When C_N (site 4 of 4) in rhombohedral In₅GaN₆ [No. 146] (1 in 12) is calculated with BEEF-vdW, the energy of substitution is 2.8 eV.